First-principles data

DFT-r2SCAN run on monoclinic SrTeO4 (C2/c) finished: formation energy from the elements = -1.88 eV/atom
DFT-r2SCAN run on cubic CaY7 (Fm-3m) finished: formation energy from the elements = 0.10 eV/atom
r²SCAN+rVV10 run on tetragonal Tl2Ac2Ti3O10 (I4/mmm) finished: formation energy from the elements = -3.15 eV/atom
DFT-r2SCAN run on monoclinic CrNi8Ir2 (C2/m) finished: formation energy from the elements = 0.03 eV/atom